DFT results

formula; symmetry; functional; result
BaPdSnSi2; I4mm; r2SCAN; "electrons per atom (filled shells, Sn 5p) 2.9; band centre from the Fermi level (filled shells, Sn 5p) -3.18 eV; electrons per atom (filled shells, Si 3p) 2.9; band centre from the Fermi level (filled shells, Si 3p) -3.04 eV"
hexagonal BMgRh3; P63/mmc, #194; r2SCAN; "electrons per atom (filled shells, Rh 4d) 8.4; band centre from the Fermi level (filled shells, Rh 4d) -2.65 eV; electrons per atom (filled shells, B 2p) 2.3; band centre from the Fermi level (filled shells, B 2p) -5.08 eV"